First-principles data

Q: What does r2SCAN-D4//ωB97X-D3(BJ) give for the gas-phase ion-pair formation e⁻ + PO2H → PO2⁻ + H⁺ + e⁻ (remark: not checked against measurements)?
A: The 0 K thermochemical threshold energy is 13.76 eV.

Task: estimate the RPBE//rev-vdW-DF2 result for SiFI₂* → SiI₂* + F* on C49 TiSi₂(021) (Si-terminated, a < c < b setting) (remark: not checked against measurements; an adsorbate has partly split).
Answer: reaction energy relative to isolated adsorbed species, without coadsorbate interactions 0.06 eV

Q: What does DD-PBE0 on HSE06 geometries give for the V_Si-Hᵢ complex in alpha-quartz SiO₂ (P3₂21, trigonal) (charge +1, spin 1, about C1 symmetry, nucleus: Si with 4 O at 1.57 to 1.80 Å, part of the defect, 3.48 Å from the atom with the most spin)?
A: The site spin magnetisation (Voronoi-cell integration) is 0.000 electrons.

Q: What does DD-r2SCAN give for C on N's site next to interstitial H in wurtzite AlN (P63mc) (in its lowest form at each charge) (remark: the pair may not be bound; not checked against measurements)?
A: The minimum principal component of the elastic dipole tensor, charge state -2, Fermi level at the valence band maximum (positive for expansion) is 2.3 eV, the intermediate principal value of the force dipole tensor (elastic dipole, positive for dilation of the crystal) in the -2 charge state, E_F at the valence band top is 17.8 eV and the highest elastic dipole principal value for the defect with charge -2, Fermi level at the top of the valence band (expansion positive) is 18.2 eV.

Task: estimate the PBEsol on r2SCAN+rVV10 geometries result for C2/m β-Ga₂O₃ as a free-standing (2̄01) film of 8 cation layers (indexed on a 12.2 × 3.0 × 5.8 Å cell, bare) (remark: not checked against measurements).
Answer: surface energy γ (mean of both faces) 0.9 J/m2, energy relative to the bulk β (C2/m) phase 160.6 meV per cation and magnitude of the vacuum-level offset between the two faces 0.00 eV

Q: What does LDA give for the polar Pca2₁ phase of Hf₀.₅Zr₀.₅O₂ with 3.12 cat.% Mg and compensating vacancies on 1.56% of O sites ((111) film at +3% biaxial strain, one quasi-random Zr16Hf15MgO63 cell, lowest unconstrained path found for polarization reversal in 32 formula units) (remark: not checked against measurements)?
A: The polarization switching barrier is 23.6 meV per formula unit.

Q: What does r²SCAN give for MoN (Pnma)?
A: The average Bader charge of Mo is 1.48 e and the average Bader charge of N is -1.48 e.

Task: estimate the LAK with a full core hole on r2SCAN geometries result for an O atom (neighbours Ga at 1.85 Å (which has 4 O), Zn at 2.10 Å (4 O), Zn at 2.14 Å (5 O), In at 2.22 Å (4 O); 2.32 Å from the defect) at an O vacancy (charge 0; the missing O was bonded to 2 In, 1 Ga and 1 Zn; nearest metals In at 2.0 Å, In at 2.1 Å, Ga at 2.4 Å, Zn at 2.4 Å and In at 3.2 Å) in amorphous InGaZnO4 (1 eV broadening, energy scale calibrated to ZnO's measured peak) (remark: such values missed their lab check; a learned potential made the glass).
Answer: leading-edge position of the O K-edge XAS at σ_abs = 0.25 Mb 531.86 eV, normalized first moment of the O K-edge XAS spectrum over 528–548 eV 538.28 eV, photon energy of the 1st of 3 absorption maxima at the oxygen K edge 534.7 eV, energy of the 2nd of 3 maxima in the oxygen K-edge X-ray absorption spectrum 538.7 eV and O K-edge XANES peak position (peak 3 of 3) 542.9 eV